Compound  Symmetry  Case  Theory  Remark  Result  experiment
YRuRhSn  F-43m  (110) surface, 9.2 Å film  DFT-LDA  -  theoretical Eg 0.00 eV  -
NaRhS2  P-3m1  (11-20) surface, 9.0 Å film  r²SCAN  -  theoretical lowest direct band-gap energy E_dir 0.453 eV  -
CaCl2-type platinum(IV) oxide  -  -  DFT-LDA  doubtful: it includes the strain energy of another functional's geometry  enthalpy of formation -0.86 eV/atom  PtO2 (phase not stated): formation enthalpy = -133.3 kJ/mol
Ag9Cu  P4/m  (101) surface, 10.1 Å film  HSE  -  theoretical Eg 0.00 eV  -